DFT results

Compound, Space group, System, Method, Remark, Result
Pt6NbAl8, P-31m, far pair, PBEsol+DMFT, -, maximum PM-phase persistent d-shell moment 0.233 μ_B; maximum equal-time d-shell moment 1.705 μ_B
Sn2HgBi2, P-1, "(001) surface, 11.5 Å film", OFR2, -, density of states within about 0.2 eV of the Fermi energy 0.566 states/eV per atom
(101̄0) hexagonal Mg₆MnGa₂ surface, "P6̄2m, No. 189", film 20.8 angstroms in thickness, PBEsol+DMFT, not the ground state, maximum PM-phase persistent d-shell moment 3.519 μ_B; maximum equal-time d-shell moment 3.622 μ_B
orthorhombic ordered Sn₀.₂₅Si₀.₇₅, "Pmmn, No. 59", "neutral tin vacancy (V(Sn)), supercell of 32 atoms", DFT (r2SCAN), -, "avg. 1NN radial relaxation around the defect (+ outward, − inward) -0.281 Å; largest host-atom relaxation distance 0.610 Å"
(100) tetragonal GdIr₂Si₂ surface, "I4/mmm, No. 139", film 6.1 angstroms in thickness, hybrid DFT (HSE06), not the ground state, calculated band-gap energy 0.00 eV
Si3Ge2Sn, Cm, "(010) surface, 4.0 Å film, hydrogen-capped", DFT (PBEsol), -, surface formation energy with respect to the bulk and H₂ molecules 0.243 J m-2
trigonal LaYGa₂Al₂, "P3̄m1, No. 164", "neutral aluminum vacancy (V(Al)), supercell of 24 atoms", DFT (r2SCAN), -, density of states within about 0.4 eV of the Fermi energy 0.566 states/eV per atom
tetragonal Ta₄CuGa, "P4/mcc, No. 124", "tungsten-on-tantalum substitution (W(Ta)), substitution level 1/16", optB86b-vdW, doubtful: it includes the strain energy of another functional's geometry, substitutional energy 0.52 eV
tetragonal MgBeZn₂O₄, "I4̄2m, No. 121", -, DFT (PBEsol), -, θ_D from the mean sound velocity 545.1 K
(001) monoclinic lutetium niobate surface, "C2/m, No. 12", film 13.5 angstroms in thickness, vdW-DF-cx, -, ionisation energy 7.03 eV
Pd3As2, Ibam, -, MGGAC, -, density of states within about 0.2 eV of the Fermi energy 0.380 states/eV per atom
AuBe5-type GdCu₅, -, "manganese-on-copper substitution (Mn(Cu)) (6-fold site), substitution level 1/20", EV93, -, density of states within about 0.4 eV of the Fermi energy 0.477 states/eV per atom; spin polarization P close to the Fermi level -7.97 %; total magnetic moment per cell 31.99 μ_B; maximum site-projected spin moment 6.799 μ_B
(101̄0) hexagonal MgYTl surface, "P6̄2m, No. 189", film 6.5 angstroms in thickness, vdW-DF-C09, -, calculated band-gap energy 0.00 eV
tetragonal Mg₈In, "I4/mmm, No. 139", "neutral nitrogen interstitial (Nᵢ), supercell of 27 atoms", DFT (r2SCAN), -, largest host-atom relaxation distance 0.091 Å
KBaBi, -, "(11-20) film, about 12 Å thick", DFT (r2SCAN), -, electron affinity 2.34 eV
(112̄0) trigonal La₃GeS₂ surface, "P3̄m1, No. 164", film 4.2 angstroms in thickness, r2SCAN+SOC, doubtful, density of states within about 0.2 eV of the Fermi energy 0.470 states/eV per atom
trigonal PtSSe, "P3̄m1, No. 164", -, DFT-LDA, -, calculated band-gap energy 0.00 eV
trigonal Na₂ReI₆, "P3̄1m, No. 162", -, r2SCAN+rVV10, not the ground state, volumetric mass density 4.904 g/cm³; ⟨d_NN⟩ 2.834 Å; unit cell dimension a 7.520 Å; unit-cell parameter c 6.870 Å; mean Na–neighbor distance (6 nearest neighbors) 3.129 Å
(100) tetragonal Ti₅In₂Sb surface, "I4/mmm, No. 139", film 6.2 angstroms in thickness, hybrid DFT (HSE06), -, vacuum work function 4.19 eV
(100) tetragonal V₃Ga₂ surface, "P4/mbm, No. 127", film 9.8 angstroms in thickness, DFT (r2SCAN), -, surface energy 2.58 J m-2
tetragonal Mg₅Zn₄, "I4/mmm, No. 139", -, DFT (PBEsol), -, lowest optical phonon frequency at Γ (imaginary shown as negative) 58.31 cm⁻¹
(010) orthorhombic Pd₃Au₂Al surface, "Cmmm, No. 65", film 18.6 angstroms in thickness, hybrid DFT (HSE06), -, density of states within about 0.2 eV of the Fermi energy 0.232 states/eV per atom
monoclinic HgPH₃, "P2₁/m, No. 11", -, HISS+SOC, -, calculated min. direct gap 2.453 eV; median energy of optical transitions 4.740 eV
monoclinic YIn₂SnSe₄, "P2/m, No. 10", -, DFT (PBEsol), -, density of states within about 0.4 eV of the Fermi energy 0.331 states/eV per atom
cubic CrIr₃, "Pm3̄m, No. 221", "silicon-on-chromium substitution (Si(Cr)), substitution level 1/8", DFT (r2SCAN), -, substitutional energy 0.35 eV
Mn2Fe4CoNi5, Pmm2, -, PET-OMat-S (machine-learned potential), -, ΔH_f -0.02 eV per atom
tetragonal AgCu₂Al, "P4mm, No. 99", "neutral aluminum vacancy (V(Al)), 32-atom supercell, referenced to the pure elements", DFT (PBEsol), doubtful, E_form 1.38 eV
(010) orthorhombic HfNiGe surface, "Pnma, No. 62", film 5.7 angstroms in thickness, DFT (r2SCAN), -, density of states within about 0.2 eV of the Fermi energy 0.715 states/eV per atom
monoclinic AsOF, "P2₁/c, No. 14", "phosphorus-on-oxygen substitution (P(O)), P doping level: 12.5%", r2SCAN+D3(BJ), doubtful, unit cell dimension a 5.164 Å; unit-cell parameter c 9.199 Å
trigonal ZrTi₄NbN₆, "P3m1, No. 156", "neutral zirconium-on-niobium antisite defect (Zr(Nb)), 48-atom supercell, referenced to the pure elements", PET-OMat-S (machine-learned potential), "doubtful: the cells may differ in a second way, such as a distortion that only some of them made, so their differences needn't come from the stated change", E_form -1.65 eV
(111) cubic Mn₃Ir surface, "Pm3̄m, No. 221", film 6.2 angstroms in thickness, DFT (PBEsol), doubtful, vacuum work function 5.16 eV
rhombohedral ordered Mg₁.₅Zn₁.₅La, "R3m, No. 160", "neutral zinc vacancy (V(Zn)) (site 1 of 3), 32-atom supercell, referenced to the pure elements", DFT (PBEsol), -, E_form 0.75 eV